First-principles data

dielectric-dependent PBE0 predicts that Mg₀.₆Al₀.₄O₁.₂/GaN (remark: a learned potential made the glass) has a computed band gap of the dielectric of 6.398 eV.
DFT (r2SCAN) predicts that Ti₀.₆Ga₀.₄O₁.₈/GaN (remark: a learned potential made the glass) has a mass density of the insulator of 3.787 g/cm^3 and an optical permittivity of the dielectric of 4.016.
r²SCAN+rVV10 with HSE06 band edges gives rhombohedral Sb(0001)/cubic SrTiO₃(110) (remark: this method failed a lab check: a barrier's change between two metals on one substrate) a ΦBn of 0.59 eV and a ΦBp of 2.75 eV.
HSE06 with spin–orbit coupling gives the Al₀.₄₃₇₅Ga₀.₅₆₂₅As₀.₇₅P₀.₂₅/AlAs interface, strained to GaAs₀.₆₂₅P₀.₃₇₅ (001) a CBM of AlAs relative to Al₀.₄₃₇₅Ga₀.₅₆₂₅As₀.₇₅P₀.₂₅ of -0.272 eV, a VBM of Al₀.₄₃₇₅Ga₀.₅₆₂₅As₀.₇₅P₀.₂₅ relative to AlAs of 0.191 eV, a computed bandgap of Al₀.₄₃₇₅Ga₀.₅₆₂₅As₀.₇₅P₀.₂₅ of 1.926 eV and a computed bandgap of AlAs of 1.845 eV.
r²SCAN+rVV10 gives monoclinic La₂Si₂O₇(001)/hexagonal WN(101̄0) (remark: an idealized interface; this method failed its lab check) an inverse interfacial capacitance density at fixed ionic positions of 6.5 m²/F and a frozen-ion interfacial contribution to the equivalent oxide thickness of 2.2 Å.
r²SCAN+rVV10 gives I4/mmm Y2BiO2(101) on P4/mmm K2PdCl4(100) (remark: this method failed a lab check: work of separation) a work of separation W_sep of 0.82 J m⁻².
DFT (r2SCAN) gives MoNi3 on BAs(001) a γ_int of 1.22 J m⁻².
r²SCAN+rVV10 with HSE06 band edges predicts that the tetragonal Cs₂HgO₂(001)/rhombohedral CaGa₂As₂(112̄0) heterointerface has a VBM of Cs₂HgO₂ relative to CaGa₂As₂ of -1.95 eV and a CBM of Cs₂HgO₂ relative to CaGa₂As₂ of 1.05 eV.